Calculated properties

[r²SCAN] monoclinic K3BP2 in C2/c: average nearest-neighbor distance for phosphorus atoms = 1.770 Å
[r²SCAN] monoclinic SrP in C2/m: average nearest-neighbor distance for phosphorus atoms = 2.521 Å